Within rVV10, a sheet of Hf4ZrSTe9 (Cm) (2 layers) is found to have a cleavage energy of 0.4 J/m².
A Cu atom occupying a Ge lattice site in yttrium oxyorthogermanate (C2/c) (1 of 4 replaced) was studied in r2SCAN, where its net spin moment of the cell equals 3 μB and its largest spin moment on one atom equals 1.059 μB.
Within r2SCAN+D3(BJ)+SOC, a Ga5AlN3Sb3(010) slab (Cm) (16.7 Å thin film) (remark: doubtful: it includes the strain energy of another functional's geometry) is found to have a surface energy of 0.5 J/m².
A neutral Mg vacancy defect in MgYNi4 intermetallic (F-43m) (24-atom simulation cell, with respect to the elemental phases) was studied in PET-OMat-S (machine-learned potential), where its formation energy equals 1.5 eV.
Within MACE-MPA-0 (machine-learned potential), the (11-20) surface of Ru2Ni3Cu2 intermetallic (R-3m) (6.5 Å thin film) is found to have a surface energy of 2.2 J/m².
Within r2SCAN+D4, the (100) surface of KAuO2 (Cmcm) (8.7 Å film) is found to have an ionization potential of 3.7 eV.
A Zr atom occupying a Ta lattice site in Ti7TaC4 (titanium tantalum carbide) (R3m) (1 of 4 replaced) was studied in r2SCAN, where its density of states within about 0.4 eV of the Fermi level equals 0.511 states/eV per atom.
The (110) surface of ZrRhZnIn intermetallic (F-43m) (9.1 Å thin film) was studied in SG4 (remark: doubtful: it includes the strain energy of another functional's geometry), where its surface energy equals 1.6 J/m².
Within PET-OMat-S (machine-learned potential), SrMgIn3 (F222) is found to have a volume of 29 Å³ per atom.
A Br atom occupying a Se lattice site (next to 2 Hf and 1 Te) in a sheet of HfTeSe4 (1 of 24 replaced) was studied in HSE06, where its work function equals 4.7 eV.
Within HSE06, a silver orthotellurate(11-20) slab (R-3) (10.3 Å thin film) is found to have an electron affinity of 4.3 eV.
ordered Na2Cd0.5Hg0.5SnSe4 (P-42m) was studied in DD-RSH-CAM, where its theoretical band gap equals 2.4 eV.